Computed values

α-cristobalite SiO2(101) surface with 4.9 single silanol groups per nm², surface O atom (bonded to H and Si, and to Ga of the adsorbate; level with the adsorbate-free surface's top heavy atom) beside the adsorbed product of the step Ga-O-H* + HfCl4 → Ga-O-HfCl3* + HCl (earlier: GaMe3 binds at O-H and loses Me as CH4, then H2O replaces the grafted group's Me with OH, releasing CH4 (twice)), coverage 0.61 per nm² by r2SCAN+rVV10 (remark: the product may have lower forms) -> oxygen–hydrogen bond length 0.97 angstrom, oxygen–silicon bond length 1.68 angstrom, length of the O-Ga bond to the adsorbed species 2.08 angstrom